Computed values

According to r2SCAN+D4, K₄Li₂Na₂SeTe₃ [Fmm2] (remark: doubtful: it includes the strain energy of another functional's geometry) has an energy of mixing from K2NaLiTe2 and K2NaLiSe2 in the P-4m2 structure of 8.238 meV/atom.